First-principles data

Within DFT-PBEsol, hexagonal VCu3 (space group P63/mmc, #194) (remark: not the ground state) is found to have a total magnetic moment per atom of 0.39 μB/atom.

orthorhombic CaEuFe4Si4 (space group Cmmm, #65) ((010) plane strained biaxially by -2%) was studied in DFT (r2SCAN), where its total magnetic moment per atom equals 1.51 μB/atom.

Within DFT (r2SCAN), tetragonal TiFe3In2 (space group P4/mmm, #123) (remark: doubtful) is found to have a total magnetic moment per atom of 1.06 μB/atom.

monoclinic Gd2O3 (space group C2/m) was studied in BEEF-vdW, where its total magnetic moment per atom equals 2.80 μB/atom.

Y2CoCuO6 (space group R-3) was studied in DFT (r2SCAN) (remark: doubtful), where its total magnetic moment per atom equals 0.20 μB/atom.

tetragonal MnPd2Ga (space group I4/mmm, #139) was studied in DFT (LDA), where its total magnetic moment per atom equals 0.98 μB/atom.

rhombohedral Ir4Mn (space group R-3m, #166) was studied in DFT-PBEsol (remark: not the ground state), where its total magnetic moment per atom equals 0.17 μB/atom.

Within DFT (r2SCAN), monoclinic SnTa2TiO8 (space group P2/m, #10) (at p = 7.5 GPa) is found to have a total magnetic moment per atom of 0.10 μB/atom.